Compound & Space group & Case & Functional & Remark & Result \\
\hline
α-Al$_{2}$O$_{3}$ & R-3c, #167 & F$_{O}$-Ge$_{Al}$ pair, in its lowest form at each charge & r2SCAN & not checked against measurements & P$_{min}$ (q = 0), lowest principal value of the elastic dipole tensor P$_{ij}$ (P > 0 for expansion) 13.5 eV; P$_{2}$ (q = 0), elastic dipole tensor eigenvalue with P$_{1}$ ≤ P$_{2}$ ≤ P$_{3}$ (positive for expansion) 19.7 eV; P$_{1}$ in the 0 charge state (elastic dipole principal values ordered P$_{1}$ ≥ P$_{2}$ ≥ P$_{3}$, positive for dilatation of the crystal) 22.8 eV \\
wurtzite GaN & - & F$_{N}$-Ge$_{Ga}$ pair, in its lowest form at each charge & r2SCAN & the pair may not be bound; not checked against measurements & lowest eigenvalue of the elastic dipole tensor in charge state +3, with the Fermi level at the VBM (positive for lattice expansion) 4.5 eV; intermediate principal value of the elastic dipole tensor (positive = expansive) for charge state +3, Fermi level at the VBM 14.3 eV; most positive principal value of the elastic dipole tensor for charge state +3, Fermi level pinned at the VBM (positive for an expansive defect) 14.9 eV \\
c-Si & - & As$_{Si}$-Se$_{Si}$ pair, in its lowest form at each charge & r2SCAN & - & lowest eigenvalue of the elastic dipole tensor in charge state +1, with the Fermi level at the VBM (positive for lattice expansion) 0.9 eV; intermediate principal value of the elastic dipole tensor (positive = expansive) for charge state +1, Fermi level at the VBM 0.9 eV; most positive principal value of the elastic dipole tensor for charge state +1, Fermi level pinned at the VBM (positive for an expansive defect) 14.4 eV \\
zinc-blende ZnS & F-43m & Cr on Zn's site, in its lowest form at each charge & HSE06 & not checked against measurements & P$_{min}$ (q = 0), lowest principal value of the elastic dipole tensor P$_{ij}$ (P > 0 for expansion) -0.2 eV; P$_{2}$ (q = 0), elastic dipole tensor eigenvalue with P$_{1}$ ≤ P$_{2}$ ≤ P$_{3}$ (positive for expansion) 2.9 eV; P$_{1}$ in the 0 charge state (elastic dipole principal values ordered P$_{1}$ ≥ P$_{2}$ ≥ P$_{3}$, positive for dilatation of the crystal) 2.9 eV \\
HfZrO$_{4}$ & Pc, #7 & Al$_{Hf}$-Si$_{Hf}$ pair, an ordered alloy, in its lowest form at each charge & r2SCAN & not checked against measurements & lowest eigenvalue of the elastic dipole tensor in charge state -1, with the Fermi level at the VBM (positive for lattice expansion) -11.9 eV; intermediate principal value of the elastic dipole tensor (positive = expansive) for charge state -1, Fermi level at the VBM 6.0 eV; most positive principal value of the elastic dipole tensor for charge state -1, Fermi level pinned at the VBM (positive for an expansive defect) 12.0 eV \\
rhombohedral LaAlO$_{3}$ & R-3c, #167 & N$_{O}$-V$_{Al}$ pair, in its lowest form at each charge & DD-r2SCAN & rough, as the host's stress is far from linear; not checked against measurements & lowest eigenvalue of the elastic dipole tensor in charge state +2, with the Fermi level at the VBM (positive for lattice expansion) 3.9 eV; intermediate principal value of the elastic dipole tensor (positive = expansive) for charge state +2, Fermi level at the VBM 9.2 eV; most positive principal value of the elastic dipole tensor for charge state +2, Fermi level pinned at the VBM (positive for an expansive defect) 14.9 eV \\
4H-SiC & P63mc & Mg on Si's site next to interstitial F, in its lowest form at each charge & HSE06 & the spin is unsure; not checked against measurements & lowest eigenvalue of the elastic dipole tensor in charge state +1, with the Fermi level at the VBM (positive for lattice expansion) 18.5 eV; intermediate principal value of the elastic dipole tensor (positive = expansive) for charge state +1, Fermi level at the VBM 19.5 eV; most positive principal value of the elastic dipole tensor for charge state +1, Fermi level pinned at the VBM (positive for an expansive defect) 27.7 eV \\
wurtzite AlN & - & Ca$_{Al}$-Mg$_{Al}$ pair, in its lowest form at each charge & DD-r2SCAN & the spin is unsure; not checked against measurements & P$_{min}$ (q = 0), lowest principal value of the elastic dipole tensor P$_{ij}$ (P > 0 for expansion) 17.9 eV; P$_{2}$ (q = 0), elastic dipole tensor eigenvalue with P$_{1}$ ≤ P$_{2}$ ≤ P$_{3}$ (positive for expansion) 25.9 eV; P$_{1}$ in the 0 charge state (elastic dipole principal values ordered P$_{1}$ ≥ P$_{2}$ ≥ P$_{3}$, positive for dilatation of the crystal) 26.5 eV \\
C & Fd-3m, #227 & Mg$_{C}$-S$_{C}$ pair, in its lowest form at each charge & DD-r2SCAN & - & lowest eigenvalue of the elastic dipole tensor in charge state +1, with the Fermi level at the VBM (positive for lattice expansion) 16.5 eV; intermediate principal value of the elastic dipole tensor (positive = expansive) for charge state +1, Fermi level at the VBM 59.4 eV; most positive principal value of the elastic dipole tensor for charge state +1, Fermi level pinned at the VBM (positive for an expansive defect) 59.4 eV \\
monoclinic HfO2 & P21/c & Nb on Hf's site next to S on O's site, in its lowest form at each charge & r2SCAN & not checked against measurements & lowest eigenvalue of the elastic dipole tensor in charge state +1, with the Fermi level at the VBM (positive for lattice expansion) -6.0 eV; intermediate principal value of the elastic dipole tensor (positive = expansive) for charge state +1, Fermi level at the VBM 2.3 eV; most positive principal value of the elastic dipole tensor for charge state +1, Fermi level pinned at the VBM (positive for an expansive defect) 17.3 eV \\
HfSiO$_{4}$ & I4$_{1}$/amd, #141 & Co$_{Hf}$ center, in its lowest form at each charge & HSE06 & the supercell may bias an open shell's anisotropy; not checked against measurements & P$_{min}$ (q = 0), lowest principal value of the elastic dipole tensor P$_{ij}$ (P > 0 for expansion) -7.6 eV; P$_{2}$ (q = 0), elastic dipole tensor eigenvalue with P$_{1}$ ≤ P$_{2}$ ≤ P$_{3}$ (positive for expansion) -3.6 eV; P$_{1}$ in the 0 charge state (elastic dipole principal values ordered P$_{1}$ ≥ P$_{2}$ ≥ P$_{3}$, positive for dilatation of the crystal) -0.2 eV \\
α-quartz GeO$_{2}$ & P3$_{1}$21, #152 & Al$_{Ge}$-P$_{Ge}$ pair, in its lowest form at each charge & r2SCAN & not checked against measurements & P$_{min}$ (q = 0), lowest principal value of the elastic dipole tensor P$_{ij}$ (P > 0 for expansion) -2.9 eV; P$_{2}$ (q = 0), elastic dipole tensor eigenvalue with P$_{1}$ ≤ P$_{2}$ ≤ P$_{3}$ (positive for expansion) -1.9 eV; P$_{1}$ in the 0 charge state (elastic dipole principal values ordered P$_{1}$ ≥ P$_{2}$ ≥ P$_{3}$, positive for dilatation of the crystal) 0.6 eV \\
m-ZrO$_{2}$ & - & F$_{O}$-Y$_{Zr}$ pair, in its lowest form at each charge & HSEsol & the supercell may bias an open shell's anisotropy; unreliable, as a carrier is only weakly bound; not checked against measurements & lowest eigenvalue of the elastic dipole tensor in charge state -1, with the Fermi level at the VBM (positive for lattice expansion) 8.4 eV; intermediate principal value of the elastic dipole tensor (positive = expansive) for charge state -1, Fermi level at the VBM 9.2 eV; most positive principal value of the elastic dipole tensor for charge state -1, Fermi level pinned at the VBM (positive for an expansive defect) 14.3 eV \\
fluorite CaF$_{2}$ & - & O$_{F}$-V$_{F}$ pair, in its lowest form at each charge & r2SCAN & the supercell may bias an open shell's anisotropy; not checked against measurements & lowest eigenvalue of the elastic dipole tensor in charge state +1, with the Fermi level at the VBM (positive for lattice expansion) 0.9 eV; intermediate principal value of the elastic dipole tensor (positive = expansive) for charge state +1, Fermi level at the VBM 1.9 eV; most positive principal value of the elastic dipole tensor for charge state +1, Fermi level pinned at the VBM (positive for an expansive defect) 1.9 eV \\
cubic InP & F-43m, #216 & Cd$_{In}$-P$_{In}$ pair, in its lowest form at each charge & HSE06 & - & lowest eigenvalue of the elastic dipole tensor in charge state +1, with the Fermi level at the VBM (positive for lattice expansion) -7.2 eV; intermediate principal value of the elastic dipole tensor (positive = expansive) for charge state +1, Fermi level at the VBM -6.8 eV; most positive principal value of the elastic dipole tensor for charge state +1, Fermi level pinned at the VBM (positive for an expansive defect) -6.2 eV \\
CuAu-I ordered InGaAs2 & P-4m2 & Ir on Ga's site, an ordered alloy, in its lowest form at each charge & r2SCAN & not checked against measurements & lowest eigenvalue of the elastic dipole tensor in charge state +2, with the Fermi level at the VBM (positive for lattice expansion) -2.7 eV; intermediate principal value of the elastic dipole tensor (positive = expansive) for charge state +2, Fermi level at the VBM 1.9 eV; most positive principal value of the elastic dipole tensor for charge state +2, Fermi level pinned at the VBM (positive for an expansive defect) 1.9 eV \\
diamond-cubic Ge & Fd-3m & C on Ge's site next to S on Ge's site, in its lowest form at each charge & r2SCAN & - & lowest eigenvalue of the elastic dipole tensor in charge state +1, with the Fermi level at the VBM (positive for lattice expansion) -13.2 eV; intermediate principal value of the elastic dipole tensor (positive = expansive) for charge state +1, Fermi level at the VBM -13.2 eV; most positive principal value of the elastic dipole tensor for charge state +1, Fermi level pinned at the VBM (positive for an expansive defect) 4.8 eV \\
bcc Nb & - & Ru$_{Nb}$-V$_{Nb}$ pair, in the lowest form on its migration path & RPBE & the same calculation in PBEsol missed its lab check & minimum principal component of the elastic dipole tensor (positive = expansive) -13.8 eV; middle principal value of the elastic dipole tensor P$_{ij}$ (positive = expands the crystal) -13.8 eV; elastic dipole tensor, max. principal value (> 0 for expansion) -12.9 eV \\
zinc-blende GaAs & - & V$_{Ga}$-H$_{i}$ pair, in its lowest form at each charge & DD-r2SCAN & the spin is unsure & P$_{min}$ (q = 0), lowest principal value of the elastic dipole tensor P$_{ij}$ (P > 0 for expansion) -4.1 eV; P$_{2}$ (q = 0), elastic dipole tensor eigenvalue with P$_{1}$ ≤ P$_{2}$ ≤ P$_{3}$ (positive for expansion) -4.1 eV; P$_{1}$ in the 0 charge state (elastic dipole principal values ordered P$_{1}$ ≥ P$_{2}$ ≥ P$_{3}$, positive for dilatation of the crystal) 1.0 eV \\
cubic Y2O3 & Ia-3 & Si on Y's site next to Zr on Y's site, in its lowest form at each charge & HSE06 & the supercell may bias an open shell's anisotropy; not checked against measurements & lowest eigenvalue of the elastic dipole tensor in charge state -1, with the Fermi level at the VBM (positive for lattice expansion) -8.5 eV; intermediate principal value of the elastic dipole tensor (positive = expansive) for charge state -1, Fermi level at the VBM 3.0 eV; most positive principal value of the elastic dipole tensor for charge state -1, Fermi level pinned at the VBM (positive for an expansive defect) 5.1 eV \\
monoclinic Ga$_{2}$O$_{3}$ & - & Ca$_{Ga}$-Zr$_{Ga}$ pair, in its lowest form at each charge & HSE06 & not checked against measurements & P$_{min}$ (q = 0), lowest principal value of the elastic dipole tensor P$_{ij}$ (P > 0 for expansion) 21.3 eV; P$_{2}$ (q = 0), elastic dipole tensor eigenvalue with P$_{1}$ ≤ P$_{2}$ ≤ P$_{3}$ (positive for expansion) 24.1 eV; P$_{1}$ in the 0 charge state (elastic dipole principal values ordered P$_{1}$ ≥ P$_{2}$ ≥ P$_{3}$, positive for dilatation of the crystal) 26.4 eV \\
B1 TaC & - & Ni$_{Ta}$-V$_{Ta}$ pair, in the lowest form on its migration path & RPBE & a rival form or path lies close; not checked against measurements & minimum principal component of the elastic dipole tensor (positive = expansive) -9.5 eV; middle principal value of the elastic dipole tensor P$_{ij}$ (positive = expands the crystal) -5.3 eV; elastic dipole tensor, max. principal value (> 0 for expansion) -2.5 eV \\
cassiterite (SnO$_{2}$) & - & In$_{Sn}$-Nb$_{Sn}$ pair, in its lowest form at each charge & HSE06 & the supercell may bias an open shell's anisotropy; not checked against measurements & lowest eigenvalue of the elastic dipole tensor in charge state +1, with the Fermi level at the VBM (positive for lattice expansion) -2.0 eV; intermediate principal value of the elastic dipole tensor (positive = expansive) for charge state +1, Fermi level at the VBM 3.5 eV; most positive principal value of the elastic dipole tensor for charge state +1, Fermi level pinned at the VBM (positive for an expansive defect) 9.7 eV \\
bixbyite In2O3 & Ia-3 & Ag on In's site, in its lowest form at each charge & DD-r2SCAN & not checked against measurements & P$_{min}$ (q = 0), lowest principal value of the elastic dipole tensor P$_{ij}$ (P > 0 for expansion) -4.4 eV; P$_{2}$ (q = 0), elastic dipole tensor eigenvalue with P$_{1}$ ≤ P$_{2}$ ≤ P$_{3}$ (positive for expansion) 2.0 eV; P$_{1}$ in the 0 charge state (elastic dipole principal values ordered P$_{1}$ ≥ P$_{2}$ ≥ P$_{3}$, positive for dilatation of the crystal) 5.3 eV \\
cubic Sc$_{2}$O$_{3}$ & - & Mg$_{Sc}$-Zr$_{Sc}$ pair, in its lowest form at each charge & DD-r2SCAN & not checked against measurements & P$_{min}$ (q = 0), lowest principal value of the elastic dipole tensor P$_{ij}$ (P > 0 for expansion) -0.7 eV; P$_{2}$ (q = 0), elastic dipole tensor eigenvalue with P$_{1}$ ≤ P$_{2}$ ≤ P$_{3}$ (positive for expansion) -0.5 eV; P$_{1}$ in the 0 charge state (elastic dipole principal values ordered P$_{1}$ ≥ P$_{2}$ ≥ P$_{3}$, positive for dilatation of the crystal) 0.6 eV \\
hexagonal La$_{2}$O$_{3}$ & - & Y$_{La}$-Y$_{La}$ pair, in its lowest form at each charge & r2SCAN & not checked against measurements & P$_{min}$ (q = 0), lowest principal value of the elastic dipole tensor P$_{ij}$ (P > 0 for expansion) -12.7 eV; P$_{2}$ (q = 0), elastic dipole tensor eigenvalue with P$_{1}$ ≤ P$_{2}$ ≤ P$_{3}$ (positive for expansion) -12.7 eV; P$_{1}$ in the 0 charge state (elastic dipole principal values ordered P$_{1}$ ≥ P$_{2}$ ≥ P$_{3}$, positive for dilatation of the crystal) -8.8 eV \\